DFT results

crystal  space group  system  theory  remark  result
SrTa4O11  P6322  -  r²SCAN  -  electron effective mass 1.70 m0
Ni7Cu2  C2/m  on the lattice of Pd7Cu2  WC  -  magnetic moment 0.51 μB per atom
Sr2Ca4SeTe5  C2/m  -2% uniaxial strain along [010]  HSE06  doubtful  electron effective mass 0.34 m0
In2Ga3P4As  Cm  -  MACE-MPA-0 (machine-learned potential)  -  V/N 23.6 Å³ per atom